Computed values

GdIr<sub>4</sub>Zr in F-43m | r2SCAN | calculated VBM–CBM gap: 0.0 eV
Ba<sub>3</sub>N<sub>3</sub>Os in P6<sub>3</sub>/m | r2SCAN | volume: 23 Å^3/atom
CdErRh<sub>2</sub> in Fm-3m | PBE | enthalpy of formation: -0.6 eV/atom
Ni4GaSi in Pmn21 | r2SCAN | volume: 11 Å^3/atom
In<sub>2</sub>S<sub>4</sub>Zn in I-4 | HSE06 | calculated VBM–CBM gap: 2.7 eV; vs measured: In2S4Zn (phase not stated): optical gap = 2.47 eV (powder, direct Tauc plot, sample DI-120 prepared at 120 C, diffuse reflectance)
F<sub>4</sub>HgPb in P4/mmm | r²SCAN+rVV10 | enthalpy of formation: -2.1 eV/atom
Li2BeGeO4 in I-4 | PBE0 | calculated VBM–CBM gap: 7.3 eV
Cr<sub>2</sub>Os<sub>2</sub>V in I4/mmm | PBE | calculated density: 13.61 g/cm³ | signed distance to the hull of all other phases (positive above): 89 meV per atom | energy of cohesion: 6.12 eV/atom | density of states at the Fermi energy: 1.07 per eV per atom